Simulation summary

orthorhombic P1 Sc1 Se1 (Pnma, #62)
functional: r²SCAN
formation energy: -1.41 eV/atom

hexagonal Ga1 Nb3 O6 (P6322, #182)
functional: r²SCAN
formation energy: -2.40 eV/atom

rhombohedral B2 Bi1 Fe1 O6 (R-3, #148)
functional: r2SCAN+U
formation energy: -2.13 eV/atom

triclinic Al2 Cr1 Ga1 O12 Si1 V1 (P-1, #2)
functional: r²SCAN
formation energy: -2.54 eV/atom

InVO4 (P-1), no spin
functional: r²SCAN
formation energy: -2.24 eV/atom

orthorhombic B2 Dy1 Ru1 (Pnma, #62)
functional: PBEsol
formation energy: -0.65 eV/atom

trigonal C1 In2 Nb2 (P-3m1, #164)
functional: r2SCAN+rVV10
formation energy: -0.32 eV/atom

monoclinic Ba2 Mo1 Ni8 O32 Sr2 V7 (C2, #5)
functional: r2SCAN+U
formation energy: -2.25 eV/atom

trigonal Cu1 K1 Mg1 Te2 (P3m1, #156)
functional: r²SCAN
formation energy: -0.84 eV/atom

tetragonal Mn4 Ni1 Te2 (I4/mcm, #140)
functional: r²SCAN
formation energy: -0.28 eV/atom

orthorhombic Hf1 O4 Pb1 (Cmmm, #65)
functional: r2SCAN+rVV10
formation energy: -2.42 eV/atom

cubic Co4 Ga3 Sn1 (Im-3m, #229)
functional: r2SCAN+rVV10
formation energy: -0.06 eV/atom